r2SCAN+rVV10 run on BiPtRh3Y4Te3 (11-20) (#160) finished: surface energy = 1.46 J/m2
r2SCAN+rVV10 run on CdAgRbTe2 (1 0 1) (#62) finished: surface energy = 0.41 J/m2
r2SCAN+rVV10 run on LiSbO2 (P21/c), (010) surface finished: surface energy = 0.14 J/m2
r2SCAN+rVV10 run on AcKS2 (1 0 1) (#141) finished: surface energy = 0.52 J/m2
r2SCAN+rVV10 run on Sn7BaS8 (01-12) (#146) (remark: perhaps lowered by a distortion) finished: surface energy = 0.45 J/m2
r2SCAN run on Gd2SrO4 (3 0 2) (#62) finished: surface energy = 1.13 J/m2
r2SCAN+rVV10 run on VO2H (01-15) (#160) (remark: may be polar) finished: surface energy = 1.16 J/m2
r2SCAN+rVV10 run on MgTeS3 (0001) (#161) finished: surface energy = 0.33 J/m2
r2SCAN run on TaTiB2 (1 1 1) (#11) finished: surface energy = 3.55 J/m2
r2SCAN run on Na2BaW2O8 (R-3), (01-15) surface finished: surface energy = 0.29 J/m2
r2SCAN+rVV10 run on Cd2HgMg3Sb12 (7 1 -1) (#5) finished: surface energy = 0.52 J/m2
r2SCAN run on LiSrAsO4 (P31c), (10-11) surface finished: surface energy = 0.72 J/m2
PBEsol run on CuHfSi2 (1 0 2) (#129) finished: surface energy = 1.96 J/m2
r2SCAN run on BeNi4Si (1 0 0) (#99) finished: surface energy = 2.37 J/m2
r2SCAN run on Ti7La4Pb4O24 (0 0 1) (#64) (remark: perhaps lowered by a distortion) finished: surface energy = 1.84 J/m2
r2SCAN run on RuLa3N4S (0 1 0) (#62) finished: surface energy = 0.86 J/m2
r2SCAN run on PtNiFe (0 1 3) (#44) finished: surface energy = 1.94 J/m2
r2SCAN run on GeAs (1 0 0) (#55) finished: surface energy = 0.52 J/m2
r2SCAN+rVV10 run on Rh3AlCo2S8 (11-23) (#160) finished: surface energy = 1.11 J/m2
r2SCAN run on Pd2Be17 (P-6m2), (20-21) surface finished: surface energy = 1.82 J/m2
r2SCAN+rVV10 run on CdI (0001) (#164) finished: surface energy = 0.10 J/m2
r2SCAN run on Sr2AgCd2V3O12 (I41/acd), (100) surface finished: surface energy = 0.91 J/m2
r2SCAN run on MgBaGe (0 0 1) (#129) finished: surface energy = 0.29 J/m2
r2SCAN run on BiSn2Ir3 (0001) (#189), another cut finished: surface energy = 1.19 J/m2